Formula & Symmetry & Case & Theory & Remark & Result \\
\hline
gas-phase electron–SiF$_2$ClBr collision process yielding the SiFClBr⁺ fragment ion, a neutral F atom and 2 free electrons & - & - & CCSD(T)//ωB97X-D3(BJ) & not checked against measurements & thermochemical threshold E$_{th}$(0 K) 14.75 eV \\
the reaction Ru(PhEt)(chd)* → Ru(cyclo[C(CHCH3)CHCHCHCHCH])(chd)* + H* on Ru(0001) precovered with 1.3 PhEt per nm² & - & 1.59 nm² cell, PhEt: ethylbenzene, chd: 1,3-cyclohexadiene & harmonic transition-state theory on optB88-vdW//rev-vdW-DF2 & the same calculation in rev-vdW-DF2 missed its lab check on clean surfaces' barriers; any barrier to entering the layer is left out; may be too fast, as any rise to the separated fragments isn't counted & log10 of the reactive uptake coefficient at 300 °C, excluding site blocking by the layer 0.0 \\
the gas-phase ion-pair formation e⁻ + PH3 → PH2⁺ + H⁻ + e⁻ & - & - & B2GP-PLYP-D3(BJ)//ωB97X-D3(BJ) & not checked against measurements & thermochemical threshold E$_{th}$(0 K) 12.67 eV \\
dimer-reconstructed Si(100)-(2×1) surface with each dimer atom capped by one F & - & etch step (*Si)2(*SiF)Si• + F2(g) → (*Si)2(*SiF)SiF + F(g) (the dangling bond taking F from F2), 1.18 nm² cell & HSE06-D3(BJ)//r2SCAN+rVV10 & not checked against measurements; other bonds change too & energy of the separated products relative to the separated reactants -4.05 eV \\
CHF$_3$ adsorbed on a clean amorphous InGaZnO$_4$ surface & - & coverage 0.86 per nm², intact & RPBE-D3//r2SCAN+rVV10 & not checked against measurements; one small patch, and a learned potential made the glass & adsorption energy (negative if bound) -0.47 eV \\
amorphous Si$_3$N$_4$ film surface with NH$_2$ and NH site densities of 4.3 and 4.3 nm⁻², respectively & - & reaction NH2* + MeSO3H → O3SMe* + NH3 (MeSO3H = methanesulfonic acid), 1.16 nm² cell, gas at 10 Pa & transition-state theory on ωB97M-V//r2SCAN+rVV10 & r2SCAN+rVV10 missed its lab check on sticking probabilities; its edge-sharing tetrahedra may be unusually reactive; one patch of a glass that a learned potential made; the slab has a lower form & Arrhenius activation energy of the reaction from the adsorbed state at 250 °C 0.47 eV; log10 of the rate constant from the adsorbed state in s⁻¹ at 250 °C 7.7; log10 of the backward rate constant (s⁻¹) at 250 °C 3.1; lg of the reactive collision probability at the surface at 250 °C -0.5 \\
O vacancy near the amorphous HfO$_2$/amorphous InGa$_3$Zn$_2$O$_8$ interface & - & 1.4 Å into the amorphous InGa3Zn2O8 from interface 1, total charge +2, reaction: H in the O vacancy + H on a nearby anion → the vacancy + H2 & HISS & one path at one site in one model; not checked against measurements & activation energy of the forward reaction 0.76 eV; energy of the transition state relative to the final state 0.72 eV; total-energy change from initial to final state 0.03 eV \\
gas-phase reaction SnH3(OSiMe3) → SnH3 + OSiMe3 & - & - & CCSD(T)//PBE0-D3(BJ) & not checked against measurements & bond dissociation energy at 298 K (as an enthalpy) 404.6 kJ/mol \\
HfAs2 & Pnma & r2SCAN structure, axes b < a < c & DFT (PBEsol) & - & v$_F$ (Fermi-surface average) 4.98 ×10⁵ m/s \\
reaction MoO2I2(g) + 4 BH3(g) → Mo(s) + 2 BH2OH(g) + 2 BH2I(g) + H2(g) & - & - & CCSD(T) with measured sublimation enthalpies & - & 298 K reaction enthalpy -4.56 eV \\
adsorbate-free Si(001)-(2×1) & - & neutral Sn atom on Si's site, 2.36 nm² cell & RPBE//r2SCAN+rVV10 & r2SCAN+rVV10 missed its lab check & layer-9-to-top-layer segregation energy, negative values favour segregation -1.10 eV; second-layer (first subsurface layer) segregation energy, referenced to the ninth layer, negative if favourable -0.34 eV; layer-9-to-layer-3 segregation energy, inter-row position, negative values favour segregation -0.34 eV; segregation energy from the ninth to the third atomic layer (under a dimer row), negative if favourable -0.15 eV; energy change on moving the atom from the ninth to the fourth layer, between dimer rows -0.25 eV; E$_{seg}$(9→4), site below a dimer row, negative = favourable 0.09 eV \\
C$_6$H$_{12}$NO$_4$⁻ binding to [Ru(H$_2$O)$_6$]³⁺ in water to give [Ru(C$_6$H$_{12}$NO$_4$)(H$_2$O)$_2$]²⁺ with release of 4 H$_2$O & - & ligand, in any protonation state: bicinate & PBE0-D3(BJ)/SMD//B3LYP-D4 with 12 explicit outer waters & the same calculation in ωB97M-V/SMD missed its lab check; the method's mean absolute error on like measurements is 2.2 log units & base-10 logarithm of the binding constant K at 25 °C 19.7 \\
bare TiN(100) versus amorphous SiO2 with 4.1 OH per nm² & - & initial uptake of Mo(C6H6)2 after the inhibitor (dimethylamino)trimethylsilane (100 Pa; a layer with a one-molecule gap in each cell wherever it stays), precursor at 10 Pa & transition-state theory on rev-vdW-DF2//r2SCAN+rVV10 (no better than guessing on published processes) & this method missed its lab check on sticking probabilities; first steps on ideal surfaces, not a film's selectivity; one patch of a glass that a learned potential made; the slab has a lower form; this approach missed its lab check on selectivity; uptake on SiO2 is rough & lg of the uptake rate on TiN(100) relative to that on SiO$_2$, at 150 °C 14.1 \\
4H-silicon carbide & P6$_3$mc, No. 186 & niobium-on-carbon substitution (NbC), on the 2a site with 4 Si neighbours at a mean 1.89 Å & DD-RSH-CAM & less sure for a partly filled d or f shell; a charge may not be stable & (0/+1) donor level above the valence band 2.63 eV; donor ionization energy (0/+1) 0.71 eV; acceptor ionization energy (-1/0) 2.75 eV; (-1/0) acceptor level below the conduction band 0.59 eV \\
CH$_3$CHCH$_2$ adsorbed on θ-CuAl$_2$(001) with Al termination & - & - & rev-vdW-DF2 & - & closest C(ads)–Al(surf) contact 2.00 angstrom; maximum C-H bond length within the adsorbate 1.11 angstrom; d$_{max}$(C-C) within the adsorbate 1.54 angstrom \\
Mo(NtBu)2(NMe2)2 adsorbed on hydroxylated anatase TiO2(001), with 4.7 terminal OH per nm² & - & coverage 0.39 per nm², intact & HSE06-D3//r2SCAN+rVV10 & not checked against measurements; the real surface's reconstruction is left out & adsorption energy (negative if bound) -1.93 eV \\
amorphous SiO$_2$ with 4.1 OH per 100 Å² of surface & - & reaction [C2H3O2]* + Mo(cht)(CO)3 → [C2H3O2]Mo(cht)(CO)2* + CO (Mo(cht)(CO)3 = tricarbonyl(cycloheptatriene)molybdenum) at a full inhibitor layer of acetic acid (bound by AcOH + OH* → C2H3O2* + H2O; 3.4 per nm²), 1.45 nm² cell & r2SCAN+rVV10 & not checked against measurements; one patch of a glass that a learned potential made; the slab has a lower form & final-state energy with products adsorbed, relative to reactants at infinite separation 0.50 eV; reaction energy to the fully separated products, referenced to the separated reactants 0.74 eV \\
gas-phase abstraction Ir(EtCp)(cod) + OH → Ir(cyclo[C(CHCH3)CHCHCHCH])(cod) + H2O & - & cod: 1,5-cyclooctadiene & transition-state theory with Eckart tunneling on PBE0-D3(BJ)//ωB97X-D3(BJ) & not checked against measurements; overstated, as the saddle lies below the reactants & log10(k$_∞$/cm³ molecule⁻¹ s⁻¹) at 100 °C -9.7; log10(k$_∞$/cm³ molecule⁻¹ s⁻¹) at 200 °C -10.3; log10(k$_∞$/cm³ molecule⁻¹ s⁻¹) at 300 °C -10.8; log10(k$_∞$/cm³ molecule⁻¹ s⁻¹) at 400 °C -11.1 \\
a-In–Ga–Zn–O with cation ratio In:Ga:Zn = 4:1:1 & - & O atom (bonded to 1 In and 2 Ga; to 2 In and 2 Ga without the defect; 3.56 Å from the defect) at an O vacancy holding two H (charge 0; as two H on metals; the missing O was bonded to 3 In and 1 Ga; nearest metals In at 2.2 Å, In at 2.2 Å, In at 2.2 Å, Ga at 2.3 Å and In at 3.1 Å) & DFT (r2SCAN) & not checked against measurements; a learned potential made the glass; with the core hole its sign may differ & O 1s BE shift (initial state only) vs. mean O BE of the defect-free film 0.08 eV; initial-state chemical shift of the O 1s XPS binding energy from the same atom's defect-free value -0.34 eV \\
B_Si defect in the topmost plane of the Si-terminated (10$\bar{1}$2) surface of NbSi$_2$ & - & B relaxes off the site & rev-vdW-DF2 & - & B height above the topmost atoms of the clean surface -0.83 angstrom; off-site relaxation distance of boron 0.88 angstrom; shortest B–Si distance 2.07 angstrom; shortest B–Nb distance 2.34 angstrom; net charge on boron (Bader partitioning) -1.17 e; maximum atomic displacement d$_{max}$ in the host 0.12 angstrom \\
gaseous SiF2ClI & - & name: chlorodifluoroiodosilane & B2GP-PLYP-D3(BJ)//ωB97X-D3(BJ) & - & first vertical ionization energy 10.48 eV; adiabatic ionization energy (AIE) 10.05 eV \\
initially bare AlN(10-10), after adsorbing 2.2 HBr per nm² & - & 0.93 nm² cell & r2SCAN+rVV10 & - & energy of the highest occupied electronic state in the slab's upper half, with the vacuum level at zero -6.80 eV; LUMO level of the upper half of the slab relative to vacuum -3.09 eV \\
Pt5 cluster on Cu(100) & - & unreacted with the surface & RPBE & the same calculation in r2SCAN+rVV10 missed its lab check; a larger cell may hold a lower, longer shape & energy of the heaped or upright form less the flat-lying form 1.21 eV \\
CuAuSn & I4/mmm, No. 139 & - & PBEsol + Boltzmann transport & the same calculation in r2SCAN missed its lab check & phonon-limited electrical resistivity along a at 295 K 8.67 μΩ·cm; c-axis phonon-limited resistivity at 295 K 14.7 μΩ·cm; direction-averaged phonon-limited resistivity at 295 K 10.0 μΩ·cm \\
ruthenium aluminide (RuAl) & Pm$\bar{3}$m, No. 221 & in tension along [211], other stresses relaxed & DFT (r2SCAN) & run without spin, though a magnetic state lies lower at the highest stress & tensile stress (true) at 1% extension 2.96 GPa; tensile stress (true) at 2.5% extension 7.03 GPa; tensile stress (true) at 5% extension 12.9 GPa; tensile stress (true) at 7.5% extension 17.7 GPa; tensile stress (true) at 10% extension 21.5 GPa; tensile stress (true) at 12.5% extension 24.3 GPa \\
dissociation of adsorbed SiFI2 into adsorbed SiI2 and F on Si/Ti-terminated C54 TiSi2(131) (a < b < c setting) & - & - & optB88-vdW//rev-vdW-DF2 & not checked against measurements & ΔE$_r$ (each adsorbed species calculated separately) -0.11 eV \\
a-In–Ga–Zn–O with cation ratio In:Ga:Zn = 1:1:4 & - & O atom (bonded to 1 In and 3 Zn; 3.02 Å from the defect) at interstitial H (charge -1; as H on metal; nearest metals Zn at 1.7 Å, In at 1.9 Å, Zn at 2.5 Å, In at 2.9 Å and Zn at 3.2 Å) & HSE06 on r2SCAN geometries & such values missed their lab check; a learned potential made the glass; usually not the lowest form at this charge & ¹⁷O C_Q -2.12 MHz \\
Ga$_2$O$_3$ in the amorphous phase & - & Ga atom (bonded to 4 O; 1.57 Å from the defect) at an O vacancy holding one H (charge -1; as H on metal; the missing O was bonded to 3 Ga; nearest metals Ga at 1.3 Å, Ga at 1.6 Å, Ga at 2.6 Å, Ga at 3.5 Å and Ga at 3.5 Å) & HSE06 on r2SCAN geometries & such values missed their lab check; a learned potential made the glass; metals trap two of the electrons, and in HSE06 such forms are almost never as stable as charge +1 & ⁷¹Ga C_Q 23.0 MHz \\
aqueous cleavage of the Si-N bond of Si(OSi(OH)3)(OH)2-NHSiH3 (a cluster model of nitride with silica on it) by acid hydrolysis with H3O⁺ & - & 3 further explicit waters, etchant at 1 mol/L, associative path & r2SCAN-D4/SMD//B3LYP-D4 & this method missed its lab check & Gibbs energy change ΔG for forming the prereaction complex from the separated reactants at 25 °C 17.1 kJ/mol; G$_{rel}$ of the 1st TS (forming Si–O bond, 25 °C, zero at separated reactants) 34.1 kJ/mol; Gibbs free energy of the first intermediate (adduct) relative to the separated reactants at 25 °C 16.7 kJ/mol; ΔG of the second intermediate vs. separated reactants (adduct, 25 °C) 25.6 kJ/mol; free energy of the third transition state (Si-N bond breaking) with respect to the isolated reactants at 25 °C 33.5 kJ/mol; product-complex free energy at 25 °C, referenced to the free reactants -41.1 kJ/mol \\
gas-phase reaction SiCl3(CH2CH2CH3) + Si(OSiH3)3 → SiCl2(CH2CH2CH3) + SiCl(OSiH3)3 & - & second reactant: a molecular model of an E′ centre, which is a threefold Si with an unpaired electron; surface modeled: silica & ωB97M-V//ωB97X-D3(BJ) & not checked against measurements & enthalpy change from reactants to products at 298 K -31.3 kJ/mol; Gibbs free energy of the products relative to the reactants at 100 °C and 1 bar -33.6 kJ/mol; Gibbs free energy of the products relative to the reactants at 200 °C and 1 bar -34.5 kJ/mol; Gibbs free energy of the products relative to the reactants at 300 °C and 1 bar -35.4 kJ/mol; Gibbs free energy of the products relative to the reactants at 400 °C and 1 bar -36.4 kJ/mol \\
gas-phase reaction TeH → Te + H & - & - & PBE0-D3(BJ) & spin-orbit coupling is treated only roughly & bond dissociation energy at 298 K (as an enthalpy) 270.8 kJ/mol; reaction entropy change at 298 K, 1 bar 85 J/(mol K) \\
gaseous CH2FCHF2 & - & name: 1,1,2-trifluoroethane & CCSD(T)//ωB97X-D3(BJ) & not checked against measurements; the ion is at best metastable & adiabatic electron affinity (anion is a weakly bound complex of fragments) -0.44 eV; anion vertical detachment energy (anion consists of loosely bound fragments) 4.15 eV \\